Simulation summary

CaSbO3 (R-3), +4.5% shear strain between [11-20] and [0001]; DFT-LDA; calculated smallest direct gap: 1.933 eV
VTe2 (Pnnm); v2-sregTM (remark: not the ground state); density of states within about 0.2 eV of the Fermi level: 0.408 states/eV per atom; largest spin moment on one atom: 1.088 μB
HfPtSe4 (P1); r²SCAN+D3(BJ); formation energy: -0.93 eV/atom
Fe₂Pt₃Pd₂ (C2/m, #12); optPBE-vdW; magnetic moment: 1.02 μB/atom